| crystal | space group | functional | result |
|---|---|---|---|
| Ca2MnO3(PO4) | Cm | r²SCAN+U | stiffness matrix element C46 27.4 GPa |
| Mg2HfIn4 | #65 | DFT (r2SCAN) | stiffness matrix element C11 87.0 GPa; stiffness matrix element C12 53.3 GPa; stiffness matrix element C13 41.0 GPa; stiffness matrix element C22 109 GPa; stiffness matrix element C23 34.0 GPa; stiffness matrix element C33 94.4 GPa |
| Tm3Co2Ge4 | #12 | DFT (r2SCAN) | stiffness matrix element C46 9.3 GPa |
| Bi6MgO8(SO4)2 | #5 | DFT (r2SCAN) | stiffness matrix element C46 -3.6 GPa |
| KSbSeS | #2 | r²SCAN+rVV10 | stiffness matrix element C45 6.2 GPa; stiffness matrix element C46 -1.1 GPa; stiffness matrix element C56 -0.7 GPa |
| Sc4CoAg | #216 | DFT (r2SCAN) | stiffness matrix element C11 117 GPa; stiffness matrix element C12 59.2 GPa; stiffness matrix element C44 24.4 GPa |
| LaPt2CuAl | #119 | DFT (r2SCAN) | stiffness matrix element C11 155 GPa; stiffness matrix element C12 91.9 GPa; stiffness matrix element C13 119 GPa; stiffness matrix element C33 169 GPa; stiffness matrix element C44 30.8 GPa; stiffness matrix element C66 15.2 GPa |
| Sr3CoIrO6 | C2/c | r²SCAN+U | stiffness matrix element C11 186 GPa; stiffness matrix element C12 76.5 GPa; stiffness matrix element C13 84.6 GPa; stiffness matrix element C22 200 GPa; stiffness matrix element C23 70.6 GPa; stiffness matrix element C33 216 GPa |
| perovskite CaTcO3 | - | DFT (r2SCAN) | stiffness matrix element C44 72.6 GPa; stiffness matrix element C55 123 GPa; stiffness matrix element C66 89.7 GPa |
| Ti4SnC2Se | #187 | DFT (r2SCAN) | stiffness matrix element C11 292 GPa; stiffness matrix element C12 90.9 GPa; stiffness matrix element C13 80.0 GPa; stiffness matrix element C33 303 GPa; stiffness matrix element C44 114 GPa |
| Ag4PdF7 | #1 | DFT (r2SCAN) | stiffness matrix element C45 0.5 GPa; stiffness matrix element C46 -0.3 GPa; stiffness matrix element C56 5.3 GPa |
| praseodymium scandium borate | #15 | DFT (r2SCAN) | stiffness matrix element C44 32.6 GPa; stiffness matrix element C55 64.6 GPa; stiffness matrix element C66 93.0 GPa; stiffness matrix element C15 9.0 GPa; stiffness matrix element C25 21.7 GPa; stiffness matrix element C35 35.0 GPa |
| Sr3Pd2Bi3 | #63 | r²SCAN+rVV10 | stiffness matrix element C44 27.6 GPa; stiffness matrix element C55 31.4 GPa; stiffness matrix element C66 28.0 GPa |
| Hf8C5N3 | #166 | DFT (r2SCAN) | stiffness matrix element C11 530 GPa; stiffness matrix element C12 121 GPa; stiffness matrix element C13 129 GPa; stiffness matrix element C33 517 GPa; stiffness matrix element C44 209 GPa; stiffness matrix element C14 -9.0 GPa |
| orthorhombic Cr2Mo3O12 | Pbcn | r²SCAN+U | stiffness matrix element C11 71.0 GPa; stiffness matrix element C12 7.0 GPa; stiffness matrix element C13 -0.7 GPa; stiffness matrix element C22 120 GPa; stiffness matrix element C23 46.6 GPa; stiffness matrix element C33 113 GPa |
| CaBiRuO6 | #163 | DFT (r2SCAN) | stiffness matrix element C11 223 GPa; stiffness matrix element C12 113 GPa; stiffness matrix element C13 62.3 GPa; stiffness matrix element C33 95.2 GPa; stiffness matrix element C44 46.5 GPa; stiffness matrix element C15 9.4 GPa |
| copper metagermanate | #14 | DFT (r2SCAN) | stiffness matrix element C11 261 GPa; stiffness matrix element C12 114 GPa; stiffness matrix element C13 139 GPa; stiffness matrix element C22 282 GPa; stiffness matrix element C23 142 GPa; stiffness matrix element C33 326 GPa |
| La3MnAlSe7 | #173 | r²SCAN+rVV10 | stiffness matrix element C11 95.0 GPa; stiffness matrix element C12 30.8 GPa; stiffness matrix element C13 45.1 GPa; stiffness matrix element C33 61.3 GPa; stiffness matrix element C44 32.8 GPa |
| Sc6TeSe5 | #12 | DFT (r2SCAN) | stiffness matrix element C46 27.2 GPa |
| SrAgF6 | P-1 | DFT (r2SCAN) | stiffness matrix element C11 99.1 GPa; stiffness matrix element C12 29.5 GPa; stiffness matrix element C13 41.8 GPa; stiffness matrix element C22 66.1 GPa; stiffness matrix element C23 43.7 GPa; stiffness matrix element C33 71.4 GPa |
| La4Pd3Ag | Pmm2 | DFT (r2SCAN) | stiffness matrix element C11 81.5 GPa; stiffness matrix element C12 50.6 GPa; stiffness matrix element C13 54.1 GPa; stiffness matrix element C22 83.4 GPa; stiffness matrix element C23 63.7 GPa; stiffness matrix element C33 82.2 GPa |
| Sr4CuAg3 | #25 | DFT (r2SCAN) | stiffness matrix element C44 19.5 GPa; stiffness matrix element C55 17.3 GPa; stiffness matrix element C66 17.1 GPa |
| ZrAuZnSn | Pmmm | DFT (r2SCAN) | stiffness matrix element C11 180 GPa; stiffness matrix element C12 94.1 GPa; stiffness matrix element C13 77.8 GPa; stiffness matrix element C22 184 GPa; stiffness matrix element C23 94.4 GPa; stiffness matrix element C33 161 GPa |
| Ti3TaC2 | #166 | DFT (r2SCAN) | stiffness matrix element C11 339 GPa; stiffness matrix element C12 103 GPa; stiffness matrix element C13 85.9 GPa; stiffness matrix element C33 289 GPa; stiffness matrix element C44 15.4 GPa; stiffness matrix element C14 42.1 GPa |
| CoSc2TiO6 | #146 | r²SCAN+U | stiffness matrix element C15 -1.6 GPa |
| NiPtTaO6 | P42nm | r²SCAN+U | stiffness matrix element C11 246 GPa; stiffness matrix element C12 187 GPa; stiffness matrix element C13 152 GPa; stiffness matrix element C33 394 GPa; stiffness matrix element C44 75.3 GPa; stiffness matrix element C66 179 GPa |
| Hg2P2Se6 | #15 | r²SCAN+rVV10 | stiffness matrix element C46 -1.6 GPa |
| SrZr5N7 | #63 | DFT (r2SCAN) | stiffness matrix element C44 113 GPa; stiffness matrix element C55 90.0 GPa; stiffness matrix element C66 135 GPa |
| Mg13Ir3 | #167 | DFT (r2SCAN) | stiffness matrix element C11 106 GPa; stiffness matrix element C12 44.1 GPa; stiffness matrix element C13 47.4 GPa; stiffness matrix element C33 98.5 GPa; stiffness matrix element C44 28.0 GPa; stiffness matrix element C14 1.5 GPa |
| ScPdPtAl | #216 | DFT (r2SCAN) | stiffness matrix element C11 189 GPa; stiffness matrix element C12 142 GPa; stiffness matrix element C44 55.2 GPa |
| Y5AgZn4 | #123 | DFT (r2SCAN) | stiffness matrix element C11 101 GPa; stiffness matrix element C12 50.0 GPa; stiffness matrix element C13 50.0 GPa; stiffness matrix element C33 99.0 GPa; stiffness matrix element C44 44.4 GPa; stiffness matrix element C66 45.6 GPa |
| cubic Cs3Sb | Fm-3m | r²SCAN+rVV10 | stiffness matrix element C11 15.3 GPa; stiffness matrix element C12 12.4 GPa; stiffness matrix element C44 13.0 GPa |